Computed values

FeCo4 (R-3m), (0001) surface, 12.0 Å film | PBEsol | mean nearest-neighbour distance 2.325 Å | film thickness (nucleus to nucleus) 10.91 Å | min. internuclear distance 2.261 Å